Simulation summary

formula & system & method & remark & result \\
\hline
a-Si$_{3}$N$_{4}$ surface bearing 4.3 NH$_{2}$ groups and 4.3 NH groups per nm² & reaction N-H* + AlHMe2 → N-AlMe2* + H2 (AlHMe2 = hydridodimethylaluminium), surface cell area 1.16 nm², p = 10 Pa & transition-state theory on rev-vdW-DF2//r2SCAN+rVV10 & this method missed its lab check on sticking probabilities; a higher saddle may lie on the way; its edge-sharing tetrahedra may be unusually reactive; one patch of a glass that a learned potential made; the slab has a lower form & Arrhenius activation energy at 250 °C, relative to the adsorbed state 0.59 eV; common logarithm of the forward reaction rate coefficient (per second, from the adsorbed state) at 250 °C 7.3; log10 of the back-reaction rate constant in s⁻¹ at 250 °C 11.0; log10 of the reactive sticking coefficient at 250 °C 0.0 \\
amorphous SiO2 with 4.1 OH per nm² & reaction [C2H5O]* + MoOCl4 → Cl* + [C2H5O]MoOCl3 at a full inhibitor layer of ethanol (bound by EtOH + OH* → C2H5O* + H2O; 3.4 per nm²), 1.45 nm² cell, gas at 10 Pa & transition-state theory on rev-vdW-DF2//r2SCAN+rVV10 & not checked against measurements; an unconfirmed saddle; one patch of a glass that a learned potential made; the slab has a lower form; with estimated vibrations & Arrhenius activation energy at 400 °C, relative to the adsorbed state 1.00 eV; common logarithm of the forward reaction rate coefficient (per second, from the adsorbed state) at 400 °C 4.3; log10 of the back-reaction rate constant in s⁻¹ at 400 °C 5.9; log10 of the reactive sticking coefficient at 400 °C -9.1 \\
bare Ru(0001) & reaction HfCl4 → HfCl3* + Cl* at a full inhibitor layer of hexafluoroacetylacetone (enol) (bound by Hhfac → C5HO2F6* + ½ H2; 2.5 per nm²), 1.57 nm² cell, gas at 10 Pa & transition-state theory on optB88-vdW//r2SCAN+rVV10 & not checked against measurements; from a constrained structure, not a true saddle; the inhibitors move aside, over an unknown barrier; the top may be a constrained point on the way into the layer; with estimated vibrations & Arrhenius activation energy at 250 °C, relative to the adsorbed state 0.68 eV; common logarithm of the forward reaction rate coefficient (per second, from the adsorbed state) at 250 °C 5.5; log10 of the back-reaction rate constant in s⁻¹ at 250 °C 6.0; log10 of the forward turnover frequency in s⁻¹ at 250 °C, neglecting the reverse reaction -3.2 \\
amorphous Al2O3 with 7.2 OH per nm² & reaction O-H* + MoCl5 → O-MoCl4* + HCl at a full inhibitor layer of (dimethylamino)trimethylsilane (bound by SiMe3(NMe2) + H* → SiC3H9* + C2H7N; 2.7 per nm²), 1.11 nm² cell, gas at 10 Pa & transition-state theory on r2SCAN+rVV10 & not checked against measurements; one patch of a glass that a learned potential made; the slab has a lower form; with estimated vibrations & Arrhenius activation energy at 400 °C, relative to the adsorbed state 1.06 eV; log10 of the prefactor of the reaction from the adsorbed state in s⁻¹ at 400 °C 11.7; common logarithm of the forward reaction rate coefficient (per second, from the adsorbed state) at 400 °C 3.8; log10 of the back-reaction rate constant in s⁻¹ at 400 °C 12.1; log10 of the reactive sticking coefficient at 400 °C -8.8 \\
bare W(110) & reaction MoCl5 → MoCl5* (between the inhibitors) at a full inhibitor layer of ethanol (bound by EtOH → C2H5O* + ½ H2; 6.7 per nm²), less one molecule per cell,, 1.48 nm² cell, gas at 10 Pa & transition-state theory on rev-vdW-DF2//r2SCAN+rVV10 & not checked against measurements; each molecule is taken to wait as the bound ion; from a constrained structure, not a true saddle; the adsorbed precursor is ionized, so this holds only at about one per cell; the inhibitors move aside, over an unknown barrier; the reference layer relaxed to a lower form; the top may be a constrained point on the way into the layer; with estimated vibrations & Arrhenius activation energy at 400 °C, relative to the adsorbed state 0.90 eV; common logarithm of the forward reaction rate coefficient (per second, from the adsorbed state) at 400 °C 5.4 \\
non-crystalline HfO$_{2}$ with 6.7 surface OH groups per square nanometer & reaction Hf(NEtMe)4 → HfC12H32N4(H)* (in which the surface's O-H bond parts, with what it took from the surface in brackets; Hf(NEtMe)4 = tetrakis(ethylmethylamido)hafnium) at a full inhibitor layer of butanethiol (bound by BuSH + OH* → C4H9S* + H2O; 3.3 per nm²), surface cell area 1.19 nm², p = 10 Pa & transition-state theory on ωB97M-V//r2SCAN+rVV10 & not checked against measurements; from a constrained structure, not a true saddle; one patch of a glass that a learned potential made; the top may be a constrained point on the way into the layer; with estimated vibrations & Arrhenius activation energy at 250 °C, relative to the adsorbed state 0.26 eV; common logarithm of the forward reaction rate coefficient (per second, from the adsorbed state) at 250 °C 6.9; log10 of the back-reaction rate constant in s⁻¹ at 250 °C 1.4; log10 of the forward turnover frequency in s⁻¹ at 250 °C, neglecting the reverse reaction -1.1 \\